When a neutral Te vacancy (next to 2 Hg and 2 Zn) in Mg2HgZn2Te5 (Imm2) (30-atom cell) is calculated with HSE06, the theoretical largest eigenvalue gap in the neighborhood of the Fermi level is 2.238 eV and the theoretical E_LUMO − E_HOMO is 2.238 eV.

We ran PBEsol on tetragonal Au2CuIn (I4/mmm, No. 139) (remark: without LO-TO splitting) and found that its highest optical phonon frequency at Γ is 163 cm^-1.

When trigonal SrCu2Se2(11-20) (P-3m1, No. 164) (6.2 Å film) is calculated with HSE06, the E_vac − E_VBM is 4.29 eV.

When Ca2MgPd3Sb4 (P-4m2) is calculated with PBEsol, the near-Fermi-level density of states (DOS, window half-width ≈ 0.4 eV) is 0.358 states/eV per atom.

When tetragonal HfNi2B2(100) (I4/mmm, No. 139) (5.1 Å film) is calculated with HSEsol, the theoretical band-gap energy is 0.00 eV.

When CsCrVCl6 (P312) is calculated with PET-OMat-S (machine-learned potential), the G_VRH is 8.14 GPa, the polycrystalline Young's modulus (Hill) is 21.32 GPa, the elastic modulus C11 is 40.06 GPa, the elastic modulus C12 is 15.13 GPa, the elastic modulus C13 is 10.61 GPa and the elastic modulus C33 is 23.45 GPa.

We ran r2SCAN+SOC on a neutral vacant rhodium site in tetragonal BaRh2B2 (I4/mmm, No. 139) (25-atom cell, from the pure elements) (remark: doubtful: it includes the strain energy of another functional's geometry) and found that its ΔE_f is 3.90 eV.

When orthorhombic HgZn4S3Se2(100) (Imm2, No. 44) (7.9 Å film) is calculated with TASK, the theoretical band-gap energy is 2.48 eV.